Calculated properties

- Pt4AgTi3Cu2 (space group Pmmm): optB88-vdW calculated E_gap 0.00 eV
- NaCu2PSe4 (space group I-42m): r2SCANh calculated E_gap 1.93 eV
- β-Mg3As2 (space group P-3m1): HSE06 calculated E_gap 1.51 eV; vs measured: Mg3As2 (cubic, Ia-3): band gap = 2.6 eV
- KTaSe2 (space group P-6m2): HSE06 calculated E_gap 1.03 eV
- Co1 Mn1 (space group Cmmm): PBEsol (remark: not the ground state; doubtful) calculated E_gap 0.00 eV
- Bi1 Ga1 (space group P4/nmm), in the InBi lattice: sX-LDA calculated E_gap 0.00 eV
- Ge1 Ta1 V1 (space group P-62m): HSE12s calculated E_gap 0.00 eV
- Ca1 Cl4 K2 (space group C2/m), ε_biax = +2% in the (010) plane, all other strains zero: HSEsol calculated E_gap 6.22 eV